Simulation summary

rhombohedral GaInSc3N5 in R3m, neutral O_{i} center, 40-atom cell by DFT (r2SCAN) -> maximum host-atom displacement 0.458 angstrom
orthorhombic Ge2Si5C in Amm2, neutral H_{i} center, 32-atom cell by DFT (r2SCAN) -> maximum host-atom displacement 1.211 angstrom
tetragonal Zr3HfO8 in I-42m, neutral Hf_{i} center, 24-atom cell by DFT (r2SCAN) -> maximum host-atom displacement 0.303 angstrom
Na2AgTlF6 in R3, neutral Tl interstitial, 30-atom cell by DFT (r2SCAN) -> maximum host-atom displacement 1.944 angstrom
CoAuIn3 in P3m1, neutral Au interstitial, 30-atom cell by DFT (r2SCAN) -> maximum host-atom displacement 0.652 angstrom
Ba3RuN3 in P63/m, neutral N interstitial, 28-atom cell by DFT (r2SCAN) -> maximum host-atom displacement 0.242 angstrom
La5Ru2Sn in Fmmm, neutral O interstitial, 32-atom cell by DFT (PBEsol) -> maximum host-atom displacement 0.140 angstrom
LaIrAl in Pnma, neutral Al vacancy, 24-atom cell by DFT (r2SCAN) -> maximum host-atom displacement 0.291 angstrom
orthorhombic BiCa2Na3O6 in Fddd, neutral Ca_{i} center, 24-atom cell by DFT (r2SCAN) -> maximum host-atom displacement 3.165 angstrom
trigonal PtTiS4 in P-3m1, neutral Pt_{i} center, 24-atom cell by rev-vdW-DF2 -> maximum host-atom displacement 0.182 angstrom
rhombohedral Al2Mo5Ti in R-3m, neutral V_{Mo} center (next to 4 Al, 9 Mo and 1 Ti), 32-atom cell by DFT (r2SCAN) -> maximum host-atom displacement 1.618 angstrom
YGaO3 in C2/c, neutral O vacancy (site 1 of 3), 40-atom cell by hybrid DFT (HSE06) -> maximum host-atom displacement 0.303 angstrom